Simulation summary

* a-InZnO (In:Zn = 2:1), In atom (bonded to 5 O and 1 H; to 6 O without the defect; 2.05 Å from the defect) at an O vacancy holding one H (charge -1; as H on metal; the missing O was bonded to 4 In; nearest metals In at 2.0 Å, In at 2.2 Å, In at 2.3 Å, In at 2.6 Å and Zn at 3.5 Å): r²SCAN (remark: such values missed their lab check, which had only other elements; a learned potential made the glass; it may ionize in a larger cell; metals trap two of the electrons, and in HSE06 such forms are almost never as stable as charge +1) nuclear quadrupole interaction constant C_Q(¹¹⁵In) -102 MHz, EFG asymmetry parameter η 0.74
* a-InZnO (In:Zn = 1:1), In atom (bonded to 6 O and 1 H; to 6 O without the defect; 2.07 Å from the defect) at an O vacancy holding two H (charge 0; as two H on metals; the missing O was bonded to 2 In and 2 Zn; nearest metals Zn at 2.0 Å, In at 2.1 Å, Zn at 2.5 Å, In at 2.7 Å and In at 3.4 Å): LAK on r2SCAN geometries (remark: such values missed their lab check, which had only other elements; a learned potential made the glass; the structure isn't a minimum in HSE06) nuclear quadrupole interaction constant C_Q(¹¹⁵In) -228 MHz